Simulation summary

Task: estimate the B2GP-PLYP-D3(BJ)//ωB97X-D3(BJ) result for GaCl₂⁻ formation from gaseous Ga(GeH₃)Cl₂ by electron-induced dipolar dissociation with loss of GeH₃⁺ (remark: not checked against measurements).
Answer: thermochemical threshold energy at 0 K 7.76 eV

Q: What does harmonic transition-state theory on r2SCAN+rVV10//rev-vdW-DF2 give for Al(CH₃CH(CH₂)CH₃)2(MeC(NMe)2)* dissociation to Al(CH₃CH(CH₂)CH₃)(MeC(NMe)2)* + CH₃CH(CH₂)CH₃* on Al/Ir-terminated IrAl(110) (Me-amd: N,N'-dimethylacetamidinate) (remark: the same calculation in rev-vdW-DF2 missed its lab check on barriers)?
A: The log10 of the forward rate constant in s⁻¹ (200 °C) is 9.1, the log10 of the forward rate constant in s⁻¹ (300 °C) is 9.8, the log10 of the forward rate constant in s⁻¹ (400 °C) is 10.3, the log10 of the backward rate constant in s⁻¹ (300 °C, per site at unit coverages) is 2.6 and the log10 of the reaction probability per collision from the gas (300 °C) is 0.0.

Q: What does r2SCAN on r2SCAN+rVV10 geometries give for a surface Si atom (bonded to 3 Si, and to O of the adsorbate; 0.3 Å below the adsorbate-free surface's top heavy atom) beside reacted WOCl4 (split into Cl2OW (on Si) and 2 × Cl (on Si)) on bare Si(100), with buckled dimers (p(2×2)) (coverage 0.85 per nm²) (remark: other products may be lower)?
A: The Bader charge of Si (ground state) is 0.54 e and the Bader charge of Si (with the core hole, counting its charge) is -0.21 e.

Task: estimate the r2SCAN+rVV10 result for adsorbed C₂H₅ on hydroxylated alpha-Al₂O₃(0001), 15.3 bridging OH/nm² (adsorbed without dissociation, 0.73/nm²).
Answer: shortest nonbonded distance from adsorbate C to surface H 2.35 Å, largest change in C-H bond length on adsorption 0.004 Å and largest change in C-C bond length on adsorption 0.002 Å

Q: What does PBE0-D3(BJ)//ωB97X-D3(BJ) give for the gas-phase dissociative ionization e⁻ + HfCl3(SMe) → HfCl3⁺ + SMe + 2 e⁻ (remark: not checked against measurements)?
A: The thermochemical threshold energy at 0 K is 11.57 eV.

Q: What does rev-vdW-DF2 give for the reaction MoO2(NH2)Cl* → MoO2(NH)Cl* + H* on Mo/N-terminated β-Mo2N(001) (remark: this method missed its lab check)?
A: The activation barrier from the adsorbed reactant is 1.55 eV.

Q: What does PBEsol on HSE06 geometries give for O-site N paired with O-site F in wurtzite ZnO (#186) (charge +1, spin 1/2, about Cs symmetry, nucleus: Zn with 3 O at 1.95 to 1.97 Å and 1 N at 2.03 Å, 2.03 Å from the atom with the most spin, mean of 2 alike) (remark: the isotropic part lacks core polarization)?
A: The isotropic ⁶⁷Zn hyperfine coupling a is -0.93 MHz and the axial ⁶⁷Zn hyperfine coupling b (A∥ = a + 2b) is 7.32 MHz.

Task: estimate the r2SCAN on HSE06 geometries result for N-site F in wurtzite GaN (#186) (charge +1, spin 1/2, about Cs symmetry, nucleus: Ga with 4 N at 1.94 to 1.95 Å, 3.13 Å from the atom with the most spin, mean of 2 alike) (remark: this charge is never the stable one; the isotropic part lacks core polarization; in a test radical the isotropic part was over 25% off the all-electron value).
Answer: isotropic ⁶⁹Ga hyperfine coupling a 75.5 MHz and axial ⁶⁹Ga hyperfine coupling b (A∥ = a + 2b) 3.11 MHz

Q: What does HSE06 on r2SCAN geometries give for an O atom (bonded to 1 In and 3 Zn; 2.64 Å from the defect) at an O vacancy holding two H (charge +2; as one H on metal and a hydroxyl; the missing O was bonded to 2 In and 2 Zn; nearest metals In at 2.0 Å, Zn at 2.5 Å, In at 2.8 Å, Zn at 3.1 Å and Zn at 3.5 Å) in a-InGaZnO (In:Ga:Zn = 1:1:2) (remark: such values missed their lab check; a learned potential made the glass)?
A: The quadrupole coupling C_Q of ¹⁷O is 2.74 MHz.

Q: What does HSE06 on r2SCAN+rVV10 geometries give for AlN (wurtzite), Ca content 8.33% and Hf content 8.33% of cation sites (cell and ions relaxed to zero stress, single Al₄₀Ca₄Hf₄N₄₈ SQS cell) (remark: this method missed its lab check)?
A: The computed band gap (counting any defect levels) is 3.71 eV.

Task: estimate the BEEF-vdW on rev-vdW-DF2 geometries result for an ordered monolayer of the phosphonic acid C11H25O3P (R-PO(OH)2 → RPO3H* + ½ H2, R = undecyl) on clean cobalt (0001) surface (remark: this kind of calculation missed its lab check).
Answer: packing density with the lowest energy per molecule (out of 3.17, 3.81 and 4.76) 4.76 molecules/nm²

Task: estimate the optB88-vdW//rev-vdW-DF2 result for the ligand-elimination step Ir(CH₂CHCH₂)* + H* → Ir* + CH₃CHCH₂* on Ir(211) (remark: the same calculation in rev-vdW-DF2 missed its lab check; only an estimate, as no saddle converged).
Answer: activation barrier from the separately adsorbed reactants 0.97 eV

Task: estimate the LDA result for a stack of α-In2Se3-type In2S3 (fourfold side up), α-In2Se3-type In2S3 (fourfold side down) and α-In2Se3-type In2S3 (fourfold side down) (bottom to top) in AcBbA BaAcB AbBcA stacking (sites lettered from the bottom, anions in capitals) (remark: not checked against measurements; rough, as the gap is nearly or fully closed; the LDA lacks long-range dispersion).
Answer: interlayer binding energy (per interface) 9.73 meV/Å²

Task: estimate the optB88-vdW//rev-vdW-DF2 result for the surface reaction AlH₃Br* + TiBr₃* → TiHBr₃* + AlH₂Br* on the Al-terminated γ-TiAl(110) surface (remark: this method puts whole depositions too far uphill; a bond is so stretched that an adsorbate may be little more than its pieces).
Answer: reaction energy (each species adsorbed separately) -0.24 eV

Q: What does RPBE//rev-vdW-DF2 give for Ru(C₂H₄) on Ru(10-11) (remark: the same calculation in rev-vdW-DF2 missed its lab check)?
A: The formation energy (against Ru(s), CH4(g) and H2(g)) is 2.10 eV.

Q: What does r2SCAN+rVV10 give for CO adsorbed on the clean GaAs(110) surface (adsorbed without dissociation, 0.74/nm²)?
A: The shortest bond from adsorbate C to surface Ga is 2.17 Å and the largest change in C-O bond length on adsorption is 0.000 Å.

Task: estimate the ωB97M-V//ωB97X-D3(BJ) result for the gas-phase ion-pair formation e⁻ + GeFBr2 → GeBr2⁺ + F⁻ + e⁻ (remark: not checked against measurements).
Answer: thermochemical threshold energy at 0 K 9.53 eV

Q: What does r2SCAN+rVV10 give for the ligand transfer O* + SF4 → O-SF3* + F*, which hands F to a top Ti atom (originally bonded to 5 O) on bare anatase TiO₂(101) (cell area 1.55 nm²) (remark: not checked against measurements; a ligand has nearly transferred in the adsorbed state)?
A: The adsorption energy before reaction (negative if bound) is -1.11 eV.

Q: What does HSE06 ΔSCF on r2SCAN+rVV10 geometries give for a Si atom (in SiH3; bonded to 3 H, and to O of the surface) of reacted SiH4 (split into SiH3 (on O) and H (on Hf)) on HfO₂(-111) (monoclinic, clean surface) (adsorbate coverage of 0.76 per nm²) (remark: its lab check passed, but had no case like this; other products may be lower)?
A: The core-level Si 2p3/2 binding energy (from the vacuum level of the adsorbate-free surface, calibrated to one measured line) is 105.88 eV.

Task: estimate the RPBE//rev-vdW-DF2 result for Al(iPr-amd)I adsorbed on Al/Co-terminated CoAl(110) (iPr-amd: N,N'-diisopropylacetamidinate) (remark: the same calculation in rev-vdW-DF2 missed its lab check; a bond is so stretched that an adsorbate may be little more than its pieces; some starts fell apart, so it may be short-lived).
Answer: formation energy (against Al(s), CH4(g), NH3(g), HI(g) and H2(g)) 4.87 eV

Task: estimate the ωB97M-V without VV10//ωB97X-D3(BJ) result for gaseous AlMe2(NH3) (name: amminedimethylaluminium) (remark: not checked against measurements).
Answer: mean static electronic polarizability 14.2 Å³

Q: What does LC-ωPBE-D3(BJ)/SMD//B3LYP-D4 give for the aqueous cleavage of the Si-N bond of Si(NH2)3-NHSiH3 (a cluster model of silicon nitride) by F⁻ with NH4⁺ (3 further explicit waters, etchant at 1 mol/L, its parts already together, associative path) (remark: this method missed its lab check)?
A: The Gibbs energy of the reactant complex relative to the separated reactants (25 °C) is 24.4 kJ/mol, the Gibbs energy of the first transition state relative to the separated reactants (Si-F forms, 25 °C) is 58.7 kJ/mol, the Gibbs energy of the first intermediate relative to the separated reactants (adduct, 25 °C) is 42.0 kJ/mol, the Gibbs energy of the second transition state relative to the separated reactants (H transfer, 25 °C) is 46.8 kJ/mol, the Gibbs energy of the second intermediate relative to the separated reactants (adduct, 25 °C) is 25.2 kJ/mol and the Gibbs energy of the product complex relative to the separated reactants (25 °C) is -38.9 kJ/mol.

Q: What does scalar-relativistic r2SCAN give for a single gas-phase pair of neutral Co and Cs atoms (lowest state found, impact parameter b = 0, vs. Ecm) (remark: not checked against measurements)?
A: The distance of closest approach (at 300 eV) is 0.864 Å, the distance of closest approach (at 1000 eV) is 0.628 Å and the distance of closest approach (at 3000 eV) is 0.4517 Å.

Task: estimate the harmonic transition-state theory on optB88-vdW//rev-vdW-DF2 result for the reaction H2* + Cl* → HCl* + H* on Al-terminated θ-CuAl2(001) (remark: the same calculation in rev-vdW-DF2 missed its lab check on barriers).
Answer: log10 of the forward rate constant in s⁻¹ (200 °C, per site at unit coverages) -6.1, log10 of the forward rate constant in s⁻¹ (300 °C, per site at unit coverages) -3.4, log10 of the forward rate constant in s⁻¹ (400 °C, per site at unit coverages) -1.5 and log10 of the backward rate constant in s⁻¹ (300 °C, per site at unit coverages) 11.2

Q: What does r2SCAN give for an O atom (bonded to 1 In and 2 Ga; 3.43 Å from the defect) at an O vacancy (charge +2; the missing O was bonded to 1 In and 2 Ga; nearest metals Ga at 1.9 Å, Ga at 2.2 Å, In at 2.3 Å, Zn at 2.8 Å and Zn at 2.9 Å) in InGaZnO₄ in the amorphous phase (remark: such values missed their lab check; a learned potential made the glass)?
A: The quadrupole coupling C_Q of ¹⁷O is 5.37 MHz and the field-gradient asymmetry η is 0.21.

Q: What does LAK give for the calcium copper phosphide CaCu₂P₂ (#139) (structure optimized with r2SCAN)?
A: The mean Fermi velocity is 4.82 ×10⁵ m/s.

Task: estimate the transition-state theory on rev-vdW-DF2//r2SCAN+rVV10 result for the reaction TiCl4 → TiCl3* + Cl* at a full inhibitor layer of bis(dimethylamino)dimethylsilane (bound by SiMe2(NMe2)2 → SiC4H12N* + C2H6N*; 1.1 per nm²), less one molecule per cell, on clean (100) surface of TiN (1.78 nm² supercell, gas pressure 10 Pa) (remark: not checked against measurements; its electronic state is in doubt; the product can fall back, so it assumes a further step that takes 1 s; with estimated vibrations).
Answer: log10 of the net rate per site in s⁻¹, ignoring competing reactions (150 °C) -11.6, log10 of the net rate per site in s⁻¹, ignoring competing reactions (250 °C) -9.2 and log10 of the net rate per site in s⁻¹, ignoring competing reactions (350 °C) -7.6

Q: What does r2SCAN give for an extra H atom in amorphous Ta2N (in one cell, at the highest saddle of the easiest endless path, with nearby atoms Ta 1.82, Ta 1.83, Ta 1.87 Å away) (remark: a learned potential made the glass)?
A: The imaginary vibrational frequency of H in the fixed host (lowest of three modes) is 652 cm⁻¹, the vibrational frequency of H in the fixed host (middle of three modes) is 1754 cm⁻¹ and the vibrational frequency of H in the fixed host (highest of three modes) is 1807 cm⁻¹.

Task: estimate the r2SCAN result for an interstitial O₂ molecule in amorphous In-Ga-Zn oxide (In:Ga:Zn = 1:2:1) (adjacent to a void, where the charge 0 state is a triplet O₂ molecule with no metal bound to either O) (remark: a learned potential made the glass; not checked against measurements, and a related check on crystals missed; one site in one model; includes a lasting rearrangement of the glass).
Answer: effective correlation energy U -0.33 eV

Q: What does r2SCAN+rVV10 give for one CO molecule in amorphous SiO₂ (OH/Si = 1/6, modeled as Si₃₆O₇₅H₆) (site of lowest insertion energy in one supercell, nearest atom of the unperturbed glass 3.17 Å from its center, tightest contact C–O 3.15 Å, thermal motion neglected) (remark: the glass is a bond-switching model)?
A: The harmonic wavenumber of the guest with the glass held still (highest mode) is 2180 cm-1, the harmonic wavenumber of the guest with the glass held still (2nd highest mode) is 130 cm-1, the harmonic wavenumber of the guest with the glass held still (3rd highest mode) is 100 cm-1, the harmonic wavenumber of the guest with the glass held still (4th highest mode) is 80 cm-1 and the harmonic wavenumber of the guest with the glass held still (5th highest mode) is 70 cm-1.

Task: estimate the r2SCAN+rVV10 result for a C atom (bonded to H and 2 C, and to Rh of the surface; one of 2 alike) of intact adsorbed MgCp2 on bare Rh(111) surface (adsorbate coverage of 1.01 per nm²) (remark: partly dissociated, with a bond stretched by over 18%; at best metastable, as a reacted form is lower).
Answer: bond length C-H 1.09 Å, shortest bond length C-C 1.44 Å, longest bond length C-C 1.46 Å, bond length C-Rh (to the surface) 2.19 Å and height above the adsorbate-free surface's top heavy atom 2.3 Å

Task: estimate the r2SCAN+rVV10 result for a free-standing (101) film of 5 cation layers cut from tetragonal (P42/nmc) Hf0.5Zr0.5O2 (indexed on a 3.6 × 3.6 × 5.2 Å cell, Hf and Zr in alternate planes, at +3% biaxial strain, bare) (remark: not checked against measurements; it may have no barrier to the lower form; only metastable; the k-mesh can miss a band edge).
Answer: ionisation energy (polarization's positive face) 6.87 eV, ionisation energy (polarization's negative face) 6.98 eV, electron affinity (polarization's positive face) 2.66 eV, electron affinity (polarization's negative face) 2.77 eV and computed band gap (counting any surface states) 4.21 eV